Within DFT (PBEsol), CdZn4Te5 (P3m1) is found to have a bulk modulus of 48 GPa. BeCdZn2S4 (R3m) (-3% biaxial strain in the (0001) plane) was studied in DFT (PBEsol), where its strain energy per atom equals 15.38 meV/atom and its mean in-plane stress (negative in compression) equals -4.432 GPa.